Calculated properties

compound  case  theory  remark  quadrupole coupling C_Q of ⁶⁷Zn [MHz]
amorphous InZnO_x (In/Zn = 1/3)  Zn atom (bonded to 4 O; 3.55 Å from the defect) at an O vacancy holding one H (charge +1; as H on metal; the missing O was bonded to 2 In and 2 Zn; nearest metals Zn at 1.9 Å, Zn at 2.2 Å, In at 2.4 Å, In at 2.4 Å and Zn at 3.1 Å)  LAK on r2SCAN geometries  such values missed their lab check; a learned potential made the glass  12.3